Simulation summary

With rev-vdW-DF2, we obtain for the Mo(NH2)F3(ad) → Mo(HF)(NH)F2(ad) step on the Mo/N termination of β-Mo2N(001) (remark: this method missed its lab check; only an estimate, as no saddle converged) an ETS − EIS, with the adsorbed reactant as initial state of 2.19 eV.
With r2SCAN+rVV10//rev-vdW-DF2, we obtain for the reaction Ru(C6H6)(chd)* → Ru(cyclo[CH2CHCHCHCHCH])(C6H6)* + H* on Ru(0001) precovered with 7.5 O per nm² (1.59 nm² cell, chd: 1,3-cyclohexadiene) (remark: the same calculation in rev-vdW-DF2 missed its lab check on clean surfaces' barriers) an ETS − EIS, with the adsorbed reactant as initial state of 1.38 eV and a coverage-induced shift of the transition-state energy from its clean-surface value, both relative to the gas phase of 0.41 eV.
Calculations on CH3Cl_ads → CH3_ads + Cl_ads on silicon-terminated CoSi2(111) with r2SCAN+rVV10//rev-vdW-DF2 (remark: the same calculation in rev-vdW-DF2 missed its lab check) yield an ETS − EIS, with the adsorbed reactant as initial state of 1.00 eV and a TS energy vs. gas-phase reactant of 0.70 eV.
Calculations on AlH2(N(CH3)2)* → AlH2* + N(CH3)2* on the Mo(110) surface with rev-vdW-DF2 (remark: this method missed its lab check) yield an ETS − EIS, with the adsorbed reactant as initial state of 0.47 eV and a TS energy vs. gas-phase reactant of -2.71 eV.
Calculations on the formation of OH* and adsorbed atomic carbon from COH* on rhodium (111) precovered with O at an areal density of 6.0 at./nm² (1.01 nm² cell) with r2SCAN+rVV10//rev-vdW-DF2 (remark: the same calculation in rev-vdW-DF2 missed its lab check on clean surfaces' barriers; the slab's lower magnetic state isn't used) yield an ETS − EIS, with the adsorbed reactant as initial state of 1.93 eV, a reverse reaction barrier with respect to separately adsorbed products of 0.93 eV and a coverage-induced shift of the transition-state energy from its clean-surface value, both relative to the gas phase of 0.35 eV.
Calculations on the reaction Hf(N(CH3)2)3(NH2)* → Hf(N(CH3)2)3* + NH2* on Hf/N-terminated HfN(100) with optB88-vdW//rev-vdW-DF2 (remark: the same calculation in rev-vdW-DF2 missed its lab check) yield an ETS − EIS, with the adsorbed reactant as initial state of 1.18 eV.
Calculations on SiHCH2CHCH2(ads) → CH2CHCH2(ads) + SiH(ads) on IrSi(011) with Si termination, axes b < a < c with r2SCAN+rVV10//rev-vdW-DF2 (remark: the same calculation in rev-vdW-DF2 missed its lab check) yield an ETS − EIS, with the adsorbed reactant as initial state of 0.86 eV.
With rev-vdW-DF2, we obtain for the reaction Al(N(CH3)2)(Cp)* → Al(Cp)* + N(CH3)2* on Al-terminated Al3Ti(110) (remark: this method missed its lab check) an ETS − EIS, with the adsorbed reactant as initial state of 0.96 eV.
Calculations on the decomposition of surface-bound CH3O to surface-bound HCHO and hydrogen adatom on Ir(211) with RPBE//rev-vdW-DF2 yield an ETS − EIS, with the adsorbed reactant as initial state of 0.44 eV.
Calculations on TaHBr4_ads → TaBr4_ads + H_ads on aluminum-terminated Al3Ta(110) with rev-vdW-DF2 (remark: this method missed its lab check) yield an ETS − EIS, with the adsorbed reactant as initial state of 0.51 eV.
With optB88-vdW//rev-vdW-DF2, we obtain for the reaction Ni(iPr-dad)2* → Ni(CH3CH(CH3)NCHCNCH(CH3)CH3)(iPr-dad)* + H* on Si-terminated NiSi2(111) (iPr-dad: 1,4-diisopropyl-1,4-diazabutadiene) (remark: the same calculation in rev-vdW-DF2 missed its lab check) an ETS − EIS, with the adsorbed reactant as initial state of 1.31 eV and a TS energy vs. gas-phase reactant of -0.18 eV.
Calculations on the dissociation step *Al(C2H5)3Br → *Al(C2H5)2Br + *C2H5 on the (111) facet of Al3Sc terminated by both Al and Sc with optB88-vdW//rev-vdW-DF2 (remark: the same calculation in rev-vdW-DF2 missed its lab check; DFT didn't follow the whole path) yield an ETS − EIS, with the adsorbed reactant as initial state of 0.38 eV.
Calculations on the dissociation step *CHCHCCCHCHCC → *CCCHCHCC + *C2H2 on the (110) facet of IrAl terminated by both Al and Ir with r2SCAN+rVV10//rev-vdW-DF2 (remark: the same calculation in rev-vdW-DF2 missed its lab check) yield an ETS − EIS, with the adsorbed reactant as initial state of 1.46 eV.
Calculations on *Ti(NH)Br → *Ti(NH) + *Br on the N/Ti-terminated TiN(100) facet with RPBE//rev-vdW-DF2 (remark: the top lies below the separated reactants or products) yield an ETS − EIS, with the adsorbed reactant as initial state of 1.30 eV.
Calculations on dissociation of adsorbed AlH2(CH3) into AlH(CH3)* and H* on Al-terminated θ-CuAl2(001) with r2SCAN+rVV10//rev-vdW-DF2 (remark: the same calculation in rev-vdW-DF2 missed its lab check) yield an ETS − EIS, with the adsorbed reactant as initial state of 0.51 eV and a TS energy vs. gas-phase reactant of -1.63 eV.
Calculations on the reaction Ru(Me-amd)2(CO)* → Ru(Me-amd)2* + CO* on Al-terminated RuAl(100) (Me-amd: N,N'-dimethylacetamidinate) with optB88-vdW//rev-vdW-DF2 (remark: the same calculation in rev-vdW-DF2 missed its lab check) yield an ETS − EIS, with the adsorbed reactant as initial state of 1.72 eV.
Calculations on the reaction CHNH2* → CNH2* + H* on Cu(111) with rev-vdW-DF2 (remark: this method missed its lab check) yield an ETS − EIS, with the adsorbed reactant as initial state of 0.81 eV.
Calculations on the reaction AlH* → Al* + H* on Al/Ni-terminated NiAl(110) with r2SCAN+rVV10//rev-vdW-DF2 (remark: the same calculation in rev-vdW-DF2 missed its lab check) yield an ETS − EIS, with the adsorbed reactant as initial state of 0.68 eV.
With r2SCAN+rVV10//rev-vdW-DF2, we obtain for SiBr* dissociation to Br* + Si* over Si-terminated Mo3Si(110) (remark: the same calculation in rev-vdW-DF2 missed its lab check; the saddle is mainly another motion than the bond's breaking) an ETS − EIS, with the adsorbed reactant as initial state of 0.30 eV.
With r2SCAN+rVV10//rev-vdW-DF2, we obtain for the reaction SiCl3I* → SiCl2I* + Cl* on Si-terminated C49-TiSi2(021) (axes a < c < b) (remark: the same calculation in rev-vdW-DF2 missed its lab check) an ETS − EIS, with the adsorbed reactant as initial state of 0.68 eV and a TS energy vs. gas-phase reactant of 0.24 eV.